DFT results

At the PBE0-D3(BJ) level, the gas-phase reaction VF4 → VF3 + F shows a d_reactant(V-F), leaving ligand of 1.717 angstrom, a total Wiberg-Mayer bond index to the leaving ligand of 0.88, a compliance-based force constant of the bond that breaks of 491 N/m, a Q_Bader(L), L = leaving ligand, reactant geometry of -0.59 e and a vertical bond dissociation energy, electronic energy only of 490 kJ/mol.